Calculated properties

monoclinic IrLu15O24 (No. 5) was studied in DFT-r2SCAN, where its volume equals 13.8 Å³ per atom. Within r2SCAN+U, V2Sb2O7 (P21/c) is found to have a volume of 16.1 Å³ per atom. Within r2SCAN+rVV10, monoclinic Sn3PtPb2O12 (No. 13) is found to have a volume of 12.2 Å³ per atom. Within DFT-r2SCAN, trigonal W2TaTiC4 (No. 164) is found to have a volume of 10.4 Å³ per atom. CaCO3·H2O (Cmcm) was studied in r2SCAN+rVV10, where its volume equals 10.3 Å³ per atom. Within DFT-r2SCAN, tetragonal W4ThSrSi4C2 (No. 123) is found to have a volume of 16.3 Å³ per atom. Within DFT-r2SCAN, tetragonal Ni8La16O33 (No. 82) is found to have a volume of 13.3 Å³ per atom. monoclinic InSe (No. 12) was studied in r2SCAN+rVV10, where its volume equals 29.2 Å³ per atom.